DFT results

- substitutional Ge on the Ir site in amorphous Ir45Ta55, mean over sites: r²SCAN (remark: a learned potential made the glass) Bader charge of Ge -0.30 e, Bader volume of Ge 15.4 Å³, magnetic moment of Ge 0 μB, distance from Ge to its nearest atom 2.53 Å
- monoclinic hafnium dioxide (P2_1/c, monoclinic), C_O–Mg_Hf pair, charge 0, spin 1, on the O site with 3 Hf at a mean 2.08 Å, about C1 symmetry, nucleus: Hf with 6 O at 2.09 to 2.18 Å and 1 C at 2.34 Å, 2.34 Å from the atom with the most spin: HSE (remark: the ground state is unsure) net spin on the atom (in its Voronoi cell) 0.082 electrons, net s spin on the atom (in its PAW sphere) 0.003 electrons, net p spin on the atom (in its PAW sphere) 0.006 electrons, net d spin on the atom (in its PAW sphere) 0.059 electrons
- a-In–Ga–Zn–O with cation ratio In:Ga:Zn = 5:1:6, Zn atom (bonded to 4 O; 3.82 Å from the defect) at interstitial H (charge -1; as H on metal; nearest metals Zn at 1.7 Å, In at 1.9 Å, Zn at 2.2 Å, Zn at 3.3 Å and In at 3.5 Å): r²SCAN (remark: such values missed their lab check; a learned potential made the glass; usually not the lowest form at this charge) quadrupole coupling C_Q of ⁶⁷Zn 21.3 MHz, field-gradient asymmetry η 0.24
- bare Ir(111), ordered monolayer of the amine C8H19N (R-NH2 → RNH2*, R = octyl), 4.49 molecules per nm², 2 per cell: rev-vdW-DF2 (remark: this kind of calculation missed its lab check; such tilts were far too large) mean tilt of the tails from the surface normal 35.5 degrees
- AlH2(dmap) adsorbed on Al-terminated Ni2Al3(10-11), dmap: 1-dimethylamino-2-propoxide: r2SCAN+rVV10//rev-vdW-DF2 (remark: the same calculation in rev-vdW-DF2 missed its lab check on binding energies) harmonic free energy of adsorption at 10 Pa (200 °C) -1.40 eV, harmonic free energy of adsorption at 10 Pa (300 °C) -1.10 eV, harmonic free energy of adsorption at 10 Pa (400 °C) -0.80 eV
- tetragonal Ti2N (dititanium nitride) (P4_2/mnm, tetragonal), bound P–vacancy pair, with the vacancy on the N site,: RPBE on rescaled r2SCAN geometries (remark: not checked against measurements; the lowest interstitial has a host atom off its site, which may take a high barrier to reach; in the undisturbed crystal it would dissolve less, bind to vacancies more strongly and perhaps move faster) log10 of the vacancies per host atom needed to trap half of the P (100 °C) -25.0, log10 of the vacancies per host atom needed to trap half of the P (400 °C) -13.7, log10 of the vacancies per host atom needed to trap half of the P (800 °C) -8.4
- otherwise bare InP(110), reaction Cl* → Cl(g) (desorption of a radical) at a surface In atom, a neighbouring P bears nothing, 1.47 nm² cell: HSE06-D3(BJ)//r2SCAN+rVV10 (remark: not checked against measurements) desorption energy 2.45 eV
- gas-phase proton-transfer reaction Sn(CH3)Cl3 + HCl → SnCl4 + CH4: ωB97M-V//ωB97X-D3(BJ) reaction enthalpy at 298 K -68.0 kJ/mol, Gibbs energy of reaction at 100 °C and 1 bar -59.6 kJ/mol, Gibbs energy of reaction at 200 °C and 1 bar -57.3 kJ/mol, Gibbs energy of reaction at 300 °C and 1 bar -54.9 kJ/mol, Gibbs energy of reaction at 400 °C and 1 bar -52.3 kJ/mol